Simulation summary

Task: estimate the DFT (r2SCAN) result for the (110) surface plane of orthorhombic BeZnGa2As2Te2 (P2221).
Answer: ionization energy 5.29 eV

Task: estimate the hybrid DFT (HSE06) result for monoclinic Cu2HgSnSe2S2 (C2).
Answer: calculated minimum vertical gap between the valence and conduction bands 0.51 eV and calculated band gap including spin-orbit coupling 0.48 eV

Q: What does hybrid DFT (HSE06) give for orthorhombic CaTi2O5 (Pmmn)?
A: The calculated bandgap is 4.91 eV.

Q: What does DFT (r2SCAN) give for monoclinic PdRuO4 (P2/m)?
A: The volume per atom is 10.6 Å³ per atom.

Q: What does DFT (r2SCAN) give for CsMgAs (P4/nmm)?
A: The volume per atom is 31.1 Å³ per atom.

Task: estimate the HSE06 with spin-orbit coupling result for orthorhombic WMo2Te6 (Cmcm).
Answer: relative weight of the Rashba component in the HSE06 conduction-band-edge spin texture 0.00 %, valley splitting energy at the top of the valence band with the HSE06 hybrid functional 0.000 meV and difference between the minimum direct gap and the fundamental gap (HSE06+SOC) 0.09 eV

Task: estimate the DFT (r2SCAN) result for the (103) surface plane of tetragonal Ti2MoBe (P4/mmm).
Answer: surface energy 2.32 J/m²

Task: estimate the DFT (PBEsol) result for orthorhombic ScMoGe (Pnma).
Answer: ρ(300 K) for 8 nm × 8 nm wire 36.7 uOhm cm

Q: What does r2SCAN+U give for tetragonal CePt2O4 (I41/a)?
A: The ΔH_f is -1.90 eV/atom.

Task: estimate the DFT (r2SCAN) result for the (001) surface plane of orthorhombic YThSi2 (Pmma).
Answer: surface energy 1.09 J/m²

Q: What does DFT (r2SCAN) give for tetragonal KZr3Te2 (P4/mmm)?
A: The shear modulus is 32.3 GPa and the elastic modulus is 81.2 GPa.

Q: What does r2SCAN+rVV10 give for triclinic Li2Mg2Hg3Al2S9 (P1)?
A: The volume per atom is 22.1 Å³ per atom.

Task: estimate the hybrid DFT (HSE06) result for tetragonal Cs4AuI3 (P4/mmm).
Answer: calculated bandgap 3.49 eV

Q: What does derived from HSE06, and from the study of a defect (r2SCAN, against HSE06's band edges, with one trapped carrier's self-interaction removed), and from the study of a defect (r2SCAN, against HSE06's band edges) give for the hydrogen interstitial in hexagonal MgZr3Sn3O13 (P63)?
A: The energy of formation of singly positively charged hydrogen with the Fermi energy at the hydrogen donor level is 1.76 eV.

Q: What does DFT (r2SCAN) give for the (111) surface plane of tetragonal Cr2NbO3 (P4/mmm)?
A: The WF is 4.16 eV.

Task: estimate the DFT (r2SCAN) result for monoclinic ScTiCo2Si2 (P21/m).
Answer: shear modulus 91 GPa and elastic modulus 227 GPa

Task: estimate the DFT (r2SCAN) result for tetragonal BaSr8CaBe4Ti2N12 (P4/nmm).
Answer: magnetic moment 0.00 μB per atom

Task: estimate the r2SCAN+rVV10 result for orthorhombic Cs2Ta2Te3S3 (Amm2).
Answer: density ρ 5.86 g/cm³, E_hull (compound itself excluded from the hull) 70 meV per atom, cohesive energy 4.55 eV/atom and density of states at the Fermi level 0.32 per eV per atom

Q: What does DFT (r2SCAN) give for trigonal CoTi3V4S14 (P3)?
A: The largest atomic magnetic moment is 2.21 μ_B, the saturation magnetisation μ_0M_s is 0.09 T and the lowest energy among non-FM spin configurations, referenced to FM is -45 meV per magnetic atom.

Task: estimate the DFT (r2SCAN) result for Na3Li3BeS4 (P63mc).
Answer: shear modulus 27 GPa and elastic modulus 67 GPa

Q: What does a fit to the RPA's screening (on r2SCAN's bands) give for Zn6O5F2 (I-4m2)?
A: The inverse screening length μ is 1.37 Å⁻¹.

Task: estimate the DFT (r2SCAN) result for trigonal Ti9SnS16 (P-3m1).
Answer: magnetic moment 0.00 μB per atom

Q: What does DFT (r2SCAN) give for trigonal Ti2Zn2N (P-3m1)?
A: The volume per atom is 13.3 Å³ per atom.

Q: What does DFT (r2SCAN) give for the (191) surface plane of orthorhombic Pt8Al (Cmmm) (remark: on (191), O next to Al, H to Pt)?
A: The activation barrier E_a for H2O(ads) dissociation calculated with the r2SCAN functional is 0.44 eV, the r2SCAN energy of H2O fragments coadsorbed on neighboring sites is -0.79 eV and the r2SCAN transition-state energy for H2O dissociation is -0.32 eV.